| formula | system | method | remark | result |
|---|---|---|---|---|
| a free-standing (0001) film of 4 cation layers cut from hexagonal (P-3m1) La2O3 | indexed on a 3.9 × 3.9 × 6.1 Å cell, 2×2 cell, with 3 H2O taken up on each face per 53 Å² cell | r²SCAN+rVV10 | not checked against measurements; the film left that phase as it relaxed, and what it became depends on the search; the phase may yet survive in DFT | mean bond length of OH bound to 4 cations (inside the film) 2.71 Å; mean Bader charge of OH bound to 4 cations (inside the film) -0.78 e |
| free-standing rock-salt (Fm-3m) MgO(110) slab with 10 cation layers | 2×2 cell, with 3 H2O taken up on each face per 50 Å² cell | r²SCAN+rVV10 | not checked against measurements; sensitive to the arrangement of H | avg. bond length of OH bound to 4 cations (lower-E_vac face) 2.09 Å; mean q_Bader of OH bound to 4 cations (face with lower E_vac) -0.86 e |